First-principles data

PET-OMat-S (machine-learned potential) run on RuCoFeGe (No. 216), (1,1) superlattice finished: bulk elastic modulus = 207 GPa